DFT results

Sb₂S₃ (R-3m) was studied in PBE+D3(BJ), where its calculated E_gap equals 0.21 eV. Experimentally, Sb2S3 (Pnma) has a band gap of 1.62 eV.